First-principles data

Q: What does r²SCAN with HSE06 band edges give for Mo replacing Nb (Mo_Nb) in tetragonal RbNbO3 in P4mm (remark: further charges may be stable)?
A: The number of unpaired electrons (q = +1) is 0.00 and the number of unpaired electrons (q = 0) is 1.

Q: What does r²SCAN with HSE06 band edges give for a N antisite on the In site (N_In) in rhombohedral In2(CN2)3 in R-3c?
A: The number of unpaired electrons (q = +2) is 0.00, the number of unpaired electrons (q = 0) is 0.00, the number of unpaired electrons (q = -1) is 1 and the number of unpaired electrons (q = -2) is 0.00.

Task: estimate the r²SCAN with HSE06 band edges result for Sn on In's site in Sc3InS6 in R3.
Answer: number of unpaired electrons (q = +1) 0.00, number of unpaired electrons (q = 0) 1 and number of unpaired electrons (q = -1) 0.00

Q: What does r²SCAN with HSE06 band edges give for C replacing O (C_O) in hexagonal In3PO4 in P63 (2b site (1/3, 2/3, 0.19)) (remark: further charges may be stable)?
A: The number of unpaired electrons (q = 0) is 2, the number of unpaired electrons (q = -1) is 1 and the number of unpaired electrons (q = -2) is 0.00.